Simulation summary

When CsUO$_3$Br (P2$_1$/m, no. 11) (uniaxially strained by +2% along [010]) is calculated with DFT (r2SCAN), the volume is 24.6 Å³/atom.